formula; space group; system; functional; remark; result
a-In-Ga-Zn-O (In:Ga:Zn = 1:3:6) containing an F_i defect; -; at a site where it rests at charge -1 as a fluoride ion, with F bonded to Zn at 2.07 Å, Ga at 2.17 Å, In at 2.26 Å, Zn at 2.27 Å, Fermi level at the conduction band minimum, against ½F2; DFT (r2SCAN); "a learned potential made the glass; not checked against measurements; one site in one model"; formation energy in charge state -1 -3.25 eV
V_O near the interface of amorphous HfO₂ deposited on monolayer WSe₂; -; 2.0 Å into the amorphous HfO2 from interface 2, at a site bonded to 3 Hf, Fermi level at the VBM of monolayer WSe2, against O2 molecules; HSE06+D3(BJ); "one site in one model; the defect moves or rebonds away from this site; not checked against measurements"; defect formation energy in charge state 0 4.19 eV
single tungsten adatom on the (310) surface of body-centered cubic tungsten; -; ideal cut; RPBE; not checked against measurements; E_f (relative to bulk) 0.25 eV
substitutional F at the O site in a-InGaZnO with In:Ga:Zn = 1:1:4; -; at an O site originally bonded to Ga at 1.84 Å, Zn at 1.92 Å, In at 2.17 Å, Fermi level at the conduction band minimum, against ½F2 and ½O2; HISS; "a learned potential made the glass; not checked against measurements; one site in one model"; "formation energy in charge state +1 -0.77 eV; formation energy in charge state -1 0.04 eV"
a-In-Ga-Zn-O (In:Ga:Zn = 1:3:2) containing an O_i defect; -; at a site where it rests at charge 0 as a peroxide ion, with O bonded to Ga at 1.87 Å, Zn at 2.13 Å, In at 2.46 Å, and O bonded to In at 2.18 Å, In at 2.26 Å, Fermi level at the conduction band minimum, against ½O2; DFT (r2SCAN); "a learned potential made the glass; not checked against measurements, and a related check on crystals missed; a single hole may be bound too weakly; one site in one model"; formation energy in charge state -1 -0.20 eV
CH₃O adsorbed on the Si-terminated (112) surface of tetragonal WSi₂; -; -; optB88-vdW//rev-vdW-DF2; the same calculation in rev-vdW-DF2 missed its lab check; ΔE_form with CH₄, H₂O and H₂ gases as the energy reference -0.49 eV
a-In-Ga-Zn-O (In:Ga:Zn = 1:1:2) containing an F_i defect; -; at a site where it rests at charge -1 as a fluoride ion, with F bonded to In at 2.15 Å, In at 2.19 Å, Zn at 2.20 Å, In at 2.28 Å, Fermi level at the conduction band minimum, against ½F2; HSE06 (relaxed in HSE06); "a learned potential made the glass; not checked against measurements; one site in one model"; formation energy in charge state -1 -2.59 eV
NH2 adsorbed on Mo(110) precovered with 1.7 (CH3)3CN per nm²; -; 1.75 nm² cell; r²SCAN+rVV10//rev-vdW-DF2; the same calculation in rev-vdW-DF2 missed its lab check on clean surfaces; E_f (vs. NH₃(g), H₂(g)) -1.32 eV
BCl₂_ads on rhodium (111); -; -; RPBE//rev-vdW-DF2; the same calculation in rev-vdW-DF2 missed its lab check; ΔE_form with HCl, BH₃ and H₂ gases as the energy reference -2.15 eV
WC (tungsten carbide); P6̄m2; v_W×, rich limits set by the pure elements or spontaneous vacancies, ignoring other compounds; optB86b-vdW on r²SCAN geometries; not checked against measurements; "W-rich formation energy 6.54 eV; C-rich formation energy 6.05 eV"
CHCHCCHCHO adsorbed on Ru(0001); -; -; r²SCAN+rVV10//rev-vdW-DF2; the same calculation in rev-vdW-DF2 missed its lab check; ΔE_form with CH₄, H₂O and H₂ gases as the energy reference 4.61 eV
adsorbed CH₃C(CH)OH on the Ru/Si-terminated (110) surface of CsCl-type RuSi; -; -; r²SCAN+rVV10//rev-vdW-DF2; the same calculation in rev-vdW-DF2 missed its lab check; ΔE_form with CH₄, H₂O and H₂ gases as the energy reference 3.27 eV
surface-bound CH₃CH₂CH₂ on aluminum-terminated RuAl(100); -; -; RPBE//rev-vdW-DF2; the same calculation in rev-vdW-DF2 missed its lab check; E_f (vs. CH₄(g), H₂(g)) 2.04 eV
CH₃C(CH)N_ads on copper (111); -; -; rev-vdW-DF2; this method missed its lab check; ΔE_form with CH₄, NH₃ and H₂ gases as the energy reference 4.48 eV
interstitial H in amorphous In-Ga-Zn oxide (In:Ga:Zn = 2:1:2); -; mean over 3 sites with 2 Ga around the site, Fermi level at the conduction band minimum, against ½H2; hybrid DFT (HSE06); "a learned potential made the glass; not checked against measurements"; defect formation energy ΔE_f(q = -1) with q = -1 limited to hydride geometries 1.63 eV
surface-bound BC on silicon-terminated NiSi₂(111); -; -; rev-vdW-DF2; this method missed its lab check; ΔE_form with BH₃, CH₄ and H₂ gases as the energy reference 2.11 eV